First-principles data

Within r²SCAN, Pb$_{3}$TeO$_{4}$I$_{2}$ (Amm2) is found to have a number of electrons in occupied 5p states per Te atom of 2.0, a Te 5p-band center vs. VBM (occupied states) of -4.51 eV, a number of electrons in occupied 5p states per I atom of 5.4, an I 5p-band center vs. VBM (occupied states) of -1.28 eV, a number of electrons in occupied 2p states per O atom of 4.9 and an O 2p-band center vs. VBM (occupied states) of -3.06 eV.

Ag$_{5}$Zn$_{5}$Ga$_{2}$ (C2/m) was studied in r²SCAN, where its number of electrons in occupied 4p states per Ga atom equals 3.2 and its DOS-weighted average of E − E$_{F}$ over occupied Ga 4p states equals -3.74 eV.

TlCaScBr6 (P-31c) was studied in r²SCAN+rVV10, where its number of electrons in occupied 6s states per Tl atom equals 2.0, its Tl 6s-band center vs. VBM (occupied states) equals -3.36 eV, its number of electrons in occupied 6p states per Tl atom equals 0.8, its number of electrons in occupied 3d states per Sc atom equals 1.5, its number of electrons in occupied 4p states per Br atom equals 5.5 and its Br 4p-band center vs. VBM (occupied states) equals -1.92 eV.

Hf3Cu4Ge4 (Immm) was studied in r²SCAN, where its number of electrons in occupied 4p states per Ge atom equals 3.3 and its DOS-weighted average of E − E$_{F}$ over occupied Ge 4p states equals -4.25 eV.

Within r²SCAN, Ca2Ir2GaSn3 (Cm) is found to have a number of electrons in occupied 5s states per Sn atom of 1.5, a DOS-weighted average of E − E$_{F}$ over occupied Sn 5s states of -7.72 eV, a number of electrons in occupied 5p states per Sn atom of 2.9 and a DOS-weighted average of E − E$_{F}$ over occupied Sn 5p states of -3.25 eV.

ScRuCu4 (F-43m, #216) was studied in r²SCAN, where its number of electrons in occupied 3d states per Sc atom equals 1.8, its DOS-weighted average of E − E$_{F}$ over occupied Sc 3d states equals -2.48 eV, its number of electrons in occupied 4d states per Ru atom equals 7.7, its DOS-weighted average of E − E$_{F}$ over occupied Ru 4d states equals -1.57 eV, its number of electrons in occupied 3d states per Cu atom equals 9.7 and its DOS-weighted average of E − E$_{F}$ over occupied Cu 3d states equals -3.32 eV.

Within r²SCAN+U, Fe$_{4}$B$_{6}$O$_{12}$S (Cm) is found to have a number of electrons in occupied 3p states per S atom of 5.1 and a S 3p-band center vs. VBM (occupied states) of -3.17 eV.

Within r²SCAN, V$_{2}$RhAu (P4/mmm) is found to have a number of electrons in occupied 3d states per V atom of 3.9, a DOS-weighted average of E − E$_{F}$ over occupied V 3d states of -1.61 eV, a number of electrons in occupied 4d states per Rh atom of 8.3, a DOS-weighted average of E − E$_{F}$ over occupied Rh 4d states of -2.89 eV, a number of electrons in occupied 5d states per Au atom of 9.5 and a DOS-weighted average of E − E$_{F}$ over occupied Au 5d states of -5.75 eV.

Within r²SCAN, AgAu$_{3}$InGa (P2$_{1}$/m) is found to have a number of electrons in occupied 5p states per In atom of 2.3, a DOS-weighted average of E − E$_{F}$ over occupied In 5p states of -3.99 eV, a number of electrons in occupied 4s states per Ga atom of 1.4, a DOS-weighted average of E − E$_{F}$ over occupied Ga 4s states of -6.42 eV, a number of electrons in occupied 4p states per Ga atom of 2.3 and a DOS-weighted average of E − E$_{F}$ over occupied Ga 4p states of -4.21 eV.

Within r²SCAN+U, TbCrTeO$_{6}$ (P-31c) is found to have a number of electrons in occupied 5d states per Tb atom of 1.1, a Tb 5d-band center vs. VBM (occupied states) of -3.84 eV, a number of electrons in occupied 3d states per Cr atom of 4.1, a Cr 3d-band center vs. VBM (occupied states) of -1.94 eV, a number of electrons in occupied 5s states per Te atom of 0.7 and a Te 5s-band center vs. VBM (occupied states) of -9.93 eV.

Within r²SCAN, La$_{3}$Zn$_{2}$Ga (P4/mmm) is found to have a number of electrons in occupied 5d states per La atom of 2.5, a DOS-weighted average of E − E$_{F}$ over occupied La 5d states of -1.62 eV, a number of electrons in occupied 4f states per La atom of 0.2, a DOS-weighted average of E − E$_{F}$ over occupied La 4f states of -0.94 eV, a number of electrons in occupied 3d states per Zn atom of 9.9 and a DOS-weighted average of E − E$_{F}$ over occupied Zn 3d states of -7.19 eV.

Within r²SCAN+U, LaYNpO$_{6}$ (P-31c) is found to have a number of electrons in occupied 5d states per La atom of 1.0, a La 5d-band center vs. VBM (occupied states) of -2.50 eV, a number of electrons in occupied 4f states per La atom of 0.2, a La 4f-band center vs. VBM (occupied states) of -1.55 eV, a number of electrons in occupied 4d states per Y atom of 1.1 and an Y 4d-band center vs. VBM (occupied states) of -2.35 eV.

Mn$_{2}$V$_{3}$Te$_{8}$ (C2/m) was studied in r²SCAN+rVV10, where its number of electrons in occupied 5p states per Te atom equals 4.5 and its DOS-weighted average of E − E$_{F}$ over occupied Te 5p states equals -2.80 eV.

Within r²SCAN, BaCu$_{2}$Sn$_{2}$ (I4/mmm) is found to have a number of electrons in occupied 5p states per Ba atom of 6.0, a DOS-weighted average of E − E$_{F}$ over occupied Ba 5p states of -13.44 eV, a number of electrons in occupied 3d states per Cu atom of 9.8, a DOS-weighted average of E − E$_{F}$ over occupied Cu 3d states of -3.01 eV, a number of electrons in occupied 5s states per Sn atom of 1.6 and a DOS-weighted average of E − E$_{F}$ over occupied Sn 5s states of -7.32 eV.

La$_{11}$Ru$_{3}$C$_{18}$ (R-3) was studied in r²SCAN, where its number of electrons in occupied 2p states per C atom equals 3.0 and its DOS-weighted average of E − E$_{F}$ over occupied C 2p states equals -5.07 eV.

SrZnOTe (Cmc2$_{1}$) was studied in r²SCAN, where its number of electrons in occupied 5p states per Te atom equals 5.3 and its Te 5p-band center vs. VBM (occupied states) equals -1.58 eV.

ZrTaP (Pnma) was studied in r²SCAN, where its number of electrons in occupied 4d states per Zr atom equals 3.2, its DOS-weighted average of E − E$_{F}$ over occupied Zr 4d states equals -2.67 eV, its number of electrons in occupied 5d states per Ta atom equals 4.2, its DOS-weighted average of E − E$_{F}$ over occupied Ta 5d states equals -2.76 eV, its number of electrons in occupied 3p states per P atom equals 3.6 and its DOS-weighted average of E − E$_{F}$ over occupied P 3p states equals -4.99 eV.

Within r²SCAN, SmCoSi (P4/nmm) is found to have a number of electrons in occupied 5d states per Sm atom of 2.3, a DOS-weighted average of E − E$_{F}$ over occupied Sm 5d states of -2.19 eV, a number of electrons in occupied 3d states per Co atom of 7.9, a DOS-weighted average of E − E$_{F}$ over occupied Co 3d states of -2.11 eV, a number of electrons in occupied 3p states per Si atom of 3.0 and a DOS-weighted average of E − E$_{F}$ over occupied Si 3p states of -3.10 eV.

TiPdCuAu (I-4m2) was studied in r²SCAN, where its number of electrons in occupied 3d states per Ti atom equals 2.8, its DOS-weighted average of E − E$_{F}$ over occupied Ti 3d states equals -2.37 eV, its number of electrons in occupied 4d states per Pd atom equals 9.3, its DOS-weighted average of E − E$_{F}$ over occupied Pd 4d states equals -3.67 eV, its number of electrons in occupied 3d states per Cu atom equals 9.7 and its DOS-weighted average of E − E$_{F}$ over occupied Cu 3d states equals -3.06 eV.

Within r²SCAN, Zr$_{3}$CuAl$_{3}$Ge$_{2}$ (P-62m) is found to have a number of electrons in occupied 4s states per Ge atom of 1.2, a DOS-weighted average of E − E$_{F}$ over occupied Ge 4s states of -9.85 eV, a number of electrons in occupied 4p states per Ge atom of 3.0 and a DOS-weighted average of E − E$_{F}$ over occupied Ge 4p states of -3.83 eV.

Within r²SCAN, Pd$_{8}$Sb$_{2}$Se (C2/m) is found to have a number of electrons in occupied 4p states per Se atom of 4.3 and a DOS-weighted average of E − E$_{F}$ over occupied Se 4p states of -5.46 eV.

Within r²SCAN, Nb$_{6}$C$_{5}$O (C2/m) is found to have a number of electrons in occupied 4d states per Nb atom of 3.5, a DOS-weighted average of E − E$_{F}$ over occupied Nb 4d states of -4.10 eV, a number of electrons in occupied 2p states per C atom of 3.2, a DOS-weighted average of E − E$_{F}$ over occupied C 2p states of -4.68 eV, a number of electrons in occupied 2p states per O atom of 5.0 and a DOS-weighted average of E − E$_{F}$ over occupied O 2p states of -5.98 eV.

Within r²SCAN, L21 NdAu2In is found to have a number of electrons in occupied 5p states per In atom of 2.3 and a DOS-weighted average of E − E$_{F}$ over occupied In 5p states of -2.77 eV.

Within r²SCAN, Ba$_{2}$SrUO$_{6}$ (Fm-3m) is found to have a number of electrons in occupied 2p states per O atom of 4.9 and an O 2p-band center vs. VBM (occupied states) of -1.72 eV.

Within r²SCAN+rVV10, Cs$_{2}$AgMnSe$_{4}$ (Fddd) is found to have a number of electrons in occupied 5p states per Cs atom of 6.0, a DOS-weighted average of E − E$_{F}$ over occupied Cs 5p states of -8.44 eV, a number of electrons in occupied 4d states per Ag atom of 9.7, a DOS-weighted average of E − E$_{F}$ over occupied Ag 4d states of -4.18 eV, a number of electrons in occupied 3d states per Mn atom of 5.5 and a DOS-weighted average of E − E$_{F}$ over occupied Mn 3d states of -3.03 eV.

Within r²SCAN, Cr$_{5}$P$_{3}$ (I4/mcm) is found to have a number of electrons in occupied 3d states per Cr atom of 5.3, a DOS-weighted average of E − E$_{F}$ over occupied Cr 3d states of -2.42 eV, a number of electrons in occupied 3p states per P atom of 3.6 and a DOS-weighted average of E − E$_{F}$ over occupied P 3p states of -5.34 eV.

Sc$_{5}$TaCo$_{6}$ (Immm) was studied in r²SCAN, where its number of electrons in occupied 3d states per Sc atom equals 2.0, its DOS-weighted average of E − E$_{F}$ over occupied Sc 3d states equals -1.85 eV, its number of electrons in occupied 5d states per Ta atom equals 4.1, its DOS-weighted average of E − E$_{F}$ over occupied Ta 5d states equals -2.56 eV, its number of electrons in occupied 3d states per Co atom equals 7.9 and its DOS-weighted average of E − E$_{F}$ over occupied Co 3d states equals -1.87 eV.

Zr$_{2}$TiAuO (P4/mmm) was studied in r²SCAN, where its number of electrons in occupied 4d states per Zr atom equals 3.0, its DOS-weighted average of E − E$_{F}$ over occupied Zr 4d states equals -2.38 eV, its number of electrons in occupied 3d states per Ti atom equals 2.8, its DOS-weighted average of E − E$_{F}$ over occupied Ti 3d states equals -1.68 eV, its number of electrons in occupied 5d states per Au atom equals 9.5 and its DOS-weighted average of E − E$_{F}$ over occupied Au 5d states equals -5.22 eV.

Within r²SCAN, Sr2IrCuN (P4/mmm) is found to have a number of electrons in occupied 5d states per Ir atom of 7.8, a DOS-weighted average of E − E$_{F}$ over occupied Ir 5d states of -2.93 eV, a number of electrons in occupied 3d states per Cu atom of 9.9, a DOS-weighted average of E − E$_{F}$ over occupied Cu 3d states of -2.51 eV, a number of electrons in occupied 2p states per N atom of 4.3 and a DOS-weighted average of E − E$_{F}$ over occupied N 2p states of -5.09 eV.

CuSbS$_{2}$ (Pnma) was studied in r²SCAN+rVV10, where its number of electrons in occupied 3d states per Cu atom equals 9.7, its Cu 3d-band center vs. VBM (occupied states) equals -2.07 eV, its number of electrons in occupied 5s states per Sb atom equals 1.9, its Sb 5s-band center vs. VBM (occupied states) equals -8.67 eV, its number of electrons in occupied 5p states per Sb atom equals 2.3 and its number of electrons in occupied 3p states per S atom equals 4.7.

Ag$_{3}$SbO$_{4}$ (P4$_{1}$22) was studied in r²SCAN, where its number of electrons in occupied 4d states per Ag atom equals 9.8, its Ag 4d-band center vs. VBM (occupied states) equals -2.42 eV, its number of electrons in occupied 5s states per Sb atom equals 0.7, its Sb 5s-band center vs. VBM (occupied states) equals -8.94 eV, its number of electrons in occupied 5p states per Sb atom equals 1.1 and its Sb 5p-band center vs. VBM (occupied states) equals -5.64 eV.

CsCmPo$_{2}$ (R-3m) was studied in r²SCAN+rVV10, where its number of electrons in occupied 5p states per Cs atom equals 6.0, its Cs 5p-band center vs. VBM (occupied states) equals -8.95 eV, its Cm 6d electron count per atom (filled states) equals 1.8, its mean energy of filled Cm 6d states referenced to the top of the valence band equals -2.39 eV, its Cm 5f electron count per atom (filled states) equals 7.1 and its mean energy of filled Cm 5f states referenced to the top of the valence band equals -3.42 eV.